PtB (R-3m), Cl substituting for B, 1 in 14 | optB88-vdW (remark: doubtful: it includes the strain energy of another functional's geometry) | energy of substitution 2.98 eV
As4B5Sb (11-20) surface (R3m), 5.2 Å film | HSE06 (remark: doubtful) | E_vac − E_F 5.62 eV
Mg5Y (10-10) surface (R32), 6.4 Å film | HSE06 | calculated bandgap energy 0.00 eV
CdGeLi2 (110) surface (Fm-3m), 9.0 Å film | PBEsol | E_vac − E_F 3.45 eV
MgRu6V5, (001)-cut slab, about 13 Å thick ({110} on the underlying cubic axes) | PBEsol | a-axis length 4.219 Å | unit cell dimension b 5.969 Å | average nearest-neighbor distance 2.515 Å | thickness d from the bottommost to the topmost atom 10.68 Å
SScSe (001) surface (C2/m), 15.1 Å film | WC | ionization potential (IP) 5.04 eV
Hf3Zr2S4Se6 (Cm) | HSE06+D3 | calculated bandgap energy 1.28 eV
Nb2PtS8Sn, neutral Va_{S} defect (site 1 of 8) in a sheet, 36-atom cell | HSE06 | density of electronic states g(E) within roughly 0.4 eV on either side of the Fermi level 0.166 states/eV per atom